Hf3TaO (space group Pm-3m)
functional: AM05
density of states within about 0.2 eV of the Fermi level: 0.519 states/eV per atom

BaSrZnGe (space group Amm2), on the lattice of BaSrSnGe
functional: GGA-PBEsol
density of states within about 0.2 eV of the Fermi level: 0.810 states/eV per atom
mean Fermi velocity: 2.069 10⁵ m/s
Drude plasma energy (mean over directions): 1.801 eV
resistivity times mean free path, ρλ (mean over directions): 37.64 10⁻¹⁶ Ω m²

BePbSb2 (space group I-42d), (100) biaxial strain, ε = +1%
functional: HSEsol
density of states within about 0.2 eV of the Fermi level: 0.039 states/eV per atom
energy relative to the unstrained cell: 1.458 meV/atom
mean in-plane stress, positive in tension: 0.813 GPa

BaSrPt2Ga2 (space group P-3m1)
functional: LDA+SOC
density of states within about 0.2 eV of the Fermi level: 0.587 states/eV per atom

MgYPdCu (space group F-43m)
functional: MS2
density of states within about 0.2 eV of the Fermi level: 0.624 states/eV per atom
mean Fermi velocity: 5.963 10⁵ m/s

Pt3SeS3Te2 (space group P3m1), +1.2% biaxial strain in the (0001) plane
functional: LDA
density of states within about 0.2 eV of the Fermi level: 0.399 states/eV per atom

ZrTiSi4 (space group Amm2)
functional: HSE
density of states within about 0.2 eV of the Fermi level: 0.163 states/eV per atom

TiTe (space group P-6m2)
functional: vdW-DF2
density of states within about 0.2 eV of the Fermi level: 0.501 states/eV per atom
mean Fermi velocity: 1.641 10⁵ m/s